First-principles data

Q: What does CCSD(T)//ωB97X-D3(BJ) give for the gas-phase dissociative ionization e⁻ + WO2(OMe) → WO2⁺ + OCH3 + 2 e⁻ (remark: not checked against measurements)?
A: The thermochemical threshold energy at 0 K is 13.53 eV.

Task: estimate the B2GP-PLYP-D3(BJ)//ωB97X-D3(BJ) result for dissociative ionization of gaseous SiH(OH)2 by electron impact to give SiH(OH) + OH⁺ + 2 e⁻ (remark: not checked against measurements).
Answer: thermochemical threshold energy at 0 K 16.91 eV

Q: What does B2GP-PLYP-D3(BJ)//ωB97X-D3(BJ) give for the gas-phase dissociative electron attachment e⁻ + VOBr3 → VBr3 + O⁻ (remark: not checked against measurements; the double hybrid and the other functionals disagree; an electronic state is unsure)?
A: The thermochemical threshold energy at 0 K is 5.44 eV.

Task: estimate the PBE0-D3(BJ)//ωB97X-D3(BJ) result for the gas-phase DEA reaction HfHF2 + e⁻ → HfHF⁻ + F (remark: not checked against measurements).
Answer: thermochemical threshold energy at 0 K 6.26 eV